Calculated properties

| Compound | Case | Method | Remark | Result |
|---|---|---|---|---|
| amorphous In-Zn mixed oxide with a molar In-to-Zn ratio of 1:5 | O atom (bonded to 2 In and 2 Zn; 2.42 Å from the defect) at an O vacancy (charge +2; the missing O was bonded to 2 In and 2 Zn; nearest metals In at 2.2 Å, Zn at 2.2 Å, In at 2.4 Å, Zn at 2.5 Å and Zn at 3.2 Å) | r2SCAN meta-GGA | such values missed their lab check; a learned potential made the glass; the structure isn't a minimum in HSE06 | quadrupole coupling C_Q of ¹⁷O 3.14 MHz; field-gradient asymmetry η 0.27 |
| amorphous In-Ga mixed oxide with a molar In-to-Ga ratio of 2:1 | O atom (bonded to 2 In and 1 Ga; 3.13 Å from the defect) at an O vacancy (charge +2; the missing O was bonded to 2 In and 2 Ga; nearest metals In at 2.1 Å, Ga at 2.2 Å, In at 2.2 Å, Ga at 2.5 Å and Ga at 3.7 Å) | r2SCAN meta-GGA | such values missed their lab check; a learned potential made the glass | quadrupole coupling C_Q of ¹⁷O 5.65 MHz; field-gradient asymmetry η 0.72 |
| amorphous In-Ga-Zn-O (In:Ga:Zn = 3:2:1) | O atom (bonded to 2 In, 1 Ga and 1 Zn; 2.15 Å from the defect) at an O vacancy (charge 0; the missing O was bonded to 1 In, 1 Ga and 1 Zn; nearest metals Zn at 2.1 Å, In at 2.3 Å, Ga at 2.5 Å, Ga at 2.6 Å and Zn at 3.2 Å) | LAK on r²SCAN geometries | such values missed their lab check; a learned potential made the glass | quadrupole coupling C_Q of ¹⁷O 1.87 MHz |
| amorphous In-Ga-Zn-O (In:Ga:Zn = 2:1:2) | O atom (bonded to 3 In and 1 Zn; 3.69 Å from the defect) at interstitial H (charge +1; as a hydroxyl; nearest metals In at 2.6 Å, In at 2.7 Å, Ga at 2.7 Å, In at 2.8 Å and In at 3.0 Å) | HSE06 on r²SCAN geometries | such values missed their lab check; a learned potential made the glass | quadrupole coupling C_Q of ¹⁷O -3.64 MHz |
| amorphous In-Ga mixed oxide with a molar In-to-Ga ratio of 1:2 | O atom (bonded to 2 In and 1 Ga; 2.96 Å from the defect) at interstitial H (charge -1; as a hydroxyl; nearest metals Ga at 2.4 Å, Ga at 2.4 Å, Ga at 2.5 Å, Ga at 2.7 Å and In at 2.9 Å) | HSE06 on r²SCAN geometries | such values missed their lab check; a learned potential made the glass; metals trap two of the electrons, and in HSE06 such forms are almost never as stable as charge +1; includes a lasting rearrangement of the glass | quadrupole coupling C_Q of ¹⁷O 5.86 MHz |
| amorphous In-Ga-Zn-O (In:Ga:Zn = 1:3:6) | O atom (bonded to 2 Ga and 1 Zn; 3.01 Å from the defect) at an O vacancy (charge +2; the missing O was bonded to 2 Ga and 1 Zn; nearest metals Ga at 2.0 Å, Zn at 2.5 Å, Zn at 3.1 Å, Ga at 3.2 Å and Zn at 3.4 Å) | r2SCAN meta-GGA | such values missed their lab check; a learned potential made the glass; includes a lasting rearrangement of the glass | quadrupole coupling C_Q of ¹⁷O 4.31 MHz; field-gradient asymmetry η 0.72 |
| amorphous In-Ga mixed oxide with a molar In-to-Ga ratio of 1:5 | O atom (bonded to 3 Ga at 1.87 to 2.03 Å), defect-free, melt-quenched sample 8 | LAK on r²SCAN geometries | such values missed their lab check; a learned potential made the glass | quadrupole coupling C_Q of ¹⁷O 2.85 MHz |
| amorphous Ga-Zn oxide (Ga:Zn = 5:1) | O atom (bonded to 3 Ga; 3.70 Å from the defect) at interstitial H (charge -1; as a hydroxyl; nearest metals Ga at 2.4 Å, Zn at 2.5 Å, Zn at 2.5 Å, Ga at 2.6 Å and Ga at 2.7 Å) | HSE06 on r²SCAN geometries | such values missed their lab check; a learned potential made the glass; metals trap two of the electrons; includes a lasting rearrangement of the glass | quadrupole coupling C_Q of ¹⁷O 5.40 MHz |
| amorphous Ga-Zn mixed oxide with a molar Ga-to-Zn ratio of 2:1 | O atom (bonded to 2 Ga and 1 Zn; 3.71 Å from the defect) at interstitial H (charge +1; as a hydroxyl; nearest metals Ga at 2.3 Å, Zn at 2.6 Å, Zn at 2.6 Å, Ga at 3.0 Å and Zn at 3.3 Å) | LAK on r²SCAN geometries | such values missed their lab check; a learned potential made the glass | quadrupole coupling C_Q of ¹⁷O 4.18 MHz |
| amorphous In-Ga mixed oxide with a molar In-to-Ga ratio of 3:1 | O atom (bonded to 2 In and 1 Ga at 1.89 to 2.21 Å), defect-free, melt-quenched sample 6 | LAK on r²SCAN geometries | such values missed their lab check; a learned potential made the glass | quadrupole coupling C_Q of ¹⁷O 3.73 MHz |
| amorphous Ga-Zn mixed oxide with a molar Ga-to-Zn ratio of 1:5 | O atom (bonded to 1 Ga and 3 Zn; 3.39 Å from the defect) at interstitial H (charge -1; as a hydroxyl; nearest metals Zn at 2.2 Å, Zn at 2.3 Å, Zn at 2.3 Å, Zn at 2.4 Å and Zn at 2.5 Å) | HSE06 on r²SCAN geometries | such values missed their lab check; a learned potential made the glass; it may ionize in a larger cell; metals trap two of the electrons, and in HSE06 such forms are almost never as stable as charge +1 | quadrupole coupling C_Q of ¹⁷O 1.49 MHz |
| amorphous InGaZnO4 of low density (5.24 g/cm³) | O atom (bonded to 2 Ga and 1 Zn; 2.97 Å from the defect) at an O vacancy holding one H (charge -1; as H on metal; the missing O was bonded to 2 In and 1 Zn; nearest metals In at 1.5 Å, In at 1.8 Å, Zn at 2.1 Å, Ga at 3.3 Å and Zn at 3.5 Å) | r2SCAN meta-GGA | such values missed their lab check; a learned potential made the glass; it may ionize in a larger cell; metals trap two of the electrons, and in HSE06 such forms are almost never as stable as charge +1; the sign means little, as η is near 1 | quadrupole coupling C_Q of ¹⁷O -3.40 MHz; field-gradient asymmetry η 0.91 |
| amorphous In-Ga-Zn-O (In:Ga:Zn = 4:1:1) | O atom (bonded to 2 In, 1 Ga and 1 Zn; 3.59 Å from the defect) at interstitial H (charge -1; as H on metal; nearest metals In at 1.9 Å, In at 2.0 Å, In at 2.7 Å, In at 2.9 Å and In at 3.5 Å) | LAK on r²SCAN geometries | such values missed their lab check; a learned potential made the glass; usually not the lowest form at this charge | quadrupole coupling C_Q of ¹⁷O -2.22 MHz |
| amorphous In-Ga-Zn-O (In:Ga:Zn = 2:3:1) | O atom (neighbours Ga at 1.84 Å (which has 4 O), In at 2.17 Å (5 O), In at 2.45 Å (5 O), In at 2.47 Å (6 O); 2.49 Å from the defect) at an O vacancy holding two H (charge 0; as two H on metals; the missing O was bonded to 1 In and 2 Ga; nearest metals Ga at 1.8 Å, In at 2.2 Å, Ga at 2.4 Å, Ga at 3.4 Å and Ga at 3.8 Å) | r2SCAN meta-GGA | such values missed their lab check; a learned potential made the glass | quadrupole coupling C_Q of ¹⁷O 2.60 MHz; field-gradient asymmetry η 0.83 |
| amorphous In-Ga-Zn-O (In:Ga:Zn = 2:1:3) | O atom (bonded to 1 In and 3 Zn; 3.32 Å from the defect) at interstitial H (charge +1; as a hydroxyl; nearest metals Ga at 2.5 Å, In at 2.5 Å, Ga at 2.8 Å, Zn at 2.9 Å and In at 2.9 Å) | LAK on r²SCAN geometries | such values missed their lab check; a learned potential made the glass | quadrupole coupling C_Q of ¹⁷O 1.30 MHz |
| amorphous form of In2O3 | O atom (bonded to 4 In at 2.14 to 2.32 Å), defect-free, melt-quenched sample 7 | r²SCAN with semicore states | such values missed their lab check; a learned potential made the glass | quadrupole coupling C_Q of ¹⁷O 2.36 MHz |
| amorphous In-Ga mixed oxide with a molar In-to-Ga ratio of 1:1 | O atom (bonded to 3 In; 3.36 Å from the defect) at an O vacancy (charge +2; the missing O was bonded to 1 In and 2 Ga; nearest metals In at 2.4 Å, Ga at 2.9 Å, In at 3.3 Å, Ga at 3.4 Å and Ga at 3.5 Å) | HSE06 on r²SCAN geometries | such values missed their lab check; a learned potential made the glass; includes a lasting rearrangement of the glass | quadrupole coupling C_Q of ¹⁷O 5.40 MHz |
| amorphous In-Zn mixed oxide with a molar In-to-Zn ratio of 5:1 | O atom (neighbours In at 2.09 Å (which has 5 O), In at 2.21 Å (5 O), In at 2.25 Å (5 O), In at 2.29 Å (6 O); 2.47 Å from the defect) at an O vacancy with one H 3.4 Å away (charge -1; as H on metal; the missing O was bonded to 3 In and 1 Zn; the metals nearest to the vacant site are In at 1.7 Å, In at 2.0 Å, In at 2.4 Å, In at 2.5 Å and Zn at 3.7 Å) | r2SCAN meta-GGA | such values missed their lab check; a learned potential made the glass; the structure isn't a minimum in HSE06; it may ionize in a larger cell; metals trap two of the electrons, and in HSE06 such forms are almost never as stable as charge +1; the sign means little, as η is near 1 | quadrupole coupling C_Q of ¹⁷O -0.80 MHz; field-gradient asymmetry η 0.72 |
| amorphous In-Ga-Zn oxide (In:Ga:Zn = 10:1:1) | O atom (bonded to 2 In and 1 Ga; to 3 In and 1 Ga without the defect; 3.22 Å from the defect) at an O vacancy holding one H (charge +1; as H on metal; the missing O was bonded to 2 Ga and 1 Zn; nearest metals Ga at 1.8 Å, Zn at 1.9 Å, Ga at 2.8 Å, Ga at 3.2 Å and In at 3.5 Å) | HSE06 on r²SCAN geometries | such values missed their lab check; a learned potential made the glass | quadrupole coupling C_Q of ¹⁷O 4.69 MHz |
| amorphous In-Ga-Zn oxide (In:Ga:Zn = 1:4:1) | O atom (bonded to 3 Ga; 2.66 Å from the defect) at interstitial H (charge -1; as a hydroxyl; nearest metals Ga at 2.4 Å, Zn at 2.4 Å, Ga at 2.5 Å, Ga at 2.5 Å and In at 2.8 Å) | LAK on r²SCAN geometries | such values missed their lab check; a learned potential made the glass; metals trap two of the electrons, and in HSE06 such forms are almost never as stable as charge +1 | quadrupole coupling C_Q of ¹⁷O 5.73 MHz |
| amorphous form of Ga2O3 | O atom (bonded to 3 Ga at 1.87 to 1.91 Å) (the lower in coupling of 2 such), defect-free, melt-quenched sample 5 | r²SCAN with semicore states | such values missed their lab check; a learned potential made the glass | quadrupole coupling C_Q of ¹⁷O 5.55 MHz |
| amorphous In-Zn oxide (In:Zn = 2:1) | O atom (bonded to 2 In and 2 Zn at 1.95 to 2.24 Å), defect-free, quenched sample 5 | LAK on r²SCAN geometries | such values missed their lab check; a learned potential made the glass | quadrupole coupling C_Q of ¹⁷O 2.54 MHz |
| amorphous In-Zn mixed oxide with a molar In-to-Zn ratio of 1:1 | O atom (bonded to 3 In; to 4 In without the defect; 3.77 Å from the defect) at an O vacancy (charge +2; the missing O was bonded to 3 In and 1 Zn; nearest metals Zn at 1.8 Å, In at 2.5 Å, In at 2.7 Å, In at 2.7 Å and Zn at 3.0 Å) | HSE06 on r²SCAN geometries | such values missed their lab check; a learned potential made the glass; includes a lasting rearrangement of the glass | quadrupole coupling C_Q of ¹⁷O 3.49 MHz |
| amorphous In-Ga-Zn oxide (In:Ga:Zn = 1:1:4) | O atom (bonded to 1 In and 3 Zn at 1.87 to 2.24 Å), defect-free, quenched sample 5 | r²SCAN with semicore states | such values missed their lab check; a learned potential made the glass; the sign means little, as η is near 1 | quadrupole coupling C_Q of ¹⁷O 1.97 MHz |
| amorphous In-Ga-Zn-O (In:Ga:Zn = 1:2:1) | O atom (bonded to 1 In and 2 Ga; 3.83 Å from the defect) at an O vacancy (charge 0; the missing O was bonded to 2 Ga and 1 Zn; nearest metals Zn at 1.6 Å, Ga at 1.7 Å, Ga at 2.3 Å, Ga at 2.8 Å and Zn at 3.7 Å) | HSE06 on r²SCAN geometries | such values missed their lab check; a learned potential made the glass | quadrupole coupling C_Q of ¹⁷O 5.63 MHz |
| amorphous In-Ga-Zn-O (In:Ga:Zn = 5:1:6) | O atom (bonded to 1 In and 2 Zn; 3.62 Å from the defect) at an O vacancy holding two H (charge +2; as one H on metal and a hydroxyl; the missing O was bonded to 1 In and 2 Zn; nearest metals Zn at 1.9 Å, Zn at 2.0 Å, In at 2.2 Å, Zn at 2.7 Å and Zn at 3.1 Å) | HSE06 on r²SCAN geometries | such values missed their lab check; a learned potential made the glass | quadrupole coupling C_Q of ¹⁷O 4.38 MHz |
| amorphous In-Ga-Zn-O (In:Ga:Zn = 1:3:2) | O atom (bonded to 2 Ga and 1 Zn; 3.05 Å from the defect) at interstitial H (charge +1; as a hydroxyl; nearest metals Ga at 2.4 Å, Ga at 2.5 Å, Ga at 2.5 Å, Zn at 2.6 Å and In at 3.1 Å) | r2SCAN meta-GGA | such values missed their lab check; a learned potential made the glass | quadrupole coupling C_Q of ¹⁷O 5.75 MHz; field-gradient asymmetry η 0.20 |
| amorphous In-Ga-Zn-O (In:Ga:Zn = 4:2:3) | O atom (bonded to 1 In and 2 Zn; to 2 In and 2 Zn without the defect; 3.04 Å from the defect) at an O vacancy holding one H (charge -1; as H on metal; the missing O was bonded to 3 In and 1 Zn; nearest metals In at 2.0 Å, In at 2.0 Å, Zn at 2.3 Å, In at 2.7 Å and Zn at 3.2 Å) | HSE06 on r²SCAN geometries | such values missed their lab check; a learned potential made the glass; it may ionize in a larger cell; metals trap two of the electrons, and in HSE06 such forms are almost never as stable as charge +1 | quadrupole coupling C_Q of ¹⁷O 3.40 MHz |
| amorphous In-Zn mixed oxide with a molar In-to-Zn ratio of 1:2 | O atom (bonded to 1 In and 3 Zn; 2.62 Å from the defect) at an O vacancy (charge 0; the missing O was bonded to 1 In and 3 Zn; nearest metals Zn at 1.5 Å, Zn at 1.7 Å, Zn at 1.8 Å, In at 2.8 Å and In at 2.9 Å) | LAK on r²SCAN geometries | such values missed their lab check; a learned potential made the glass | quadrupole coupling C_Q of ¹⁷O 2.97 MHz |
| amorphous Ga-Zn mixed oxide with a molar Ga-to-Zn ratio of 1:1 | O atom (bonded to 2 Ga and 1 Zn; to 1 Ga and 3 Zn without the defect; 1.56 Å from the defect) at an O vacancy (charge +2; the missing O was bonded to 2 Ga and 1 Zn; nearest metals Ga at 1.6 Å, Ga at 2.0 Å, Zn at 2.0 Å, Zn at 3.0 Å and Zn at 3.4 Å) | HSE06 on r²SCAN geometries | such values missed their lab check; a learned potential made the glass; includes a lasting rearrangement of the glass | quadrupole coupling C_Q of ¹⁷O 5.32 MHz |
| amorphous In-Ga-Zn-O (In:Ga:Zn = 3:1:2) | O atom (bonded to 4 In; 3.78 Å from the defect) at interstitial H (charge +1; as a hydroxyl; nearest metals Ga at 2.3 Å, In at 2.7 Å, In at 2.7 Å, In at 2.9 Å and In at 2.9 Å) | r2SCAN meta-GGA | such values missed their lab check; a learned potential made the glass; includes a lasting rearrangement of the glass | quadrupole coupling C_Q of ¹⁷O 2.65 MHz; field-gradient asymmetry η 0.82 |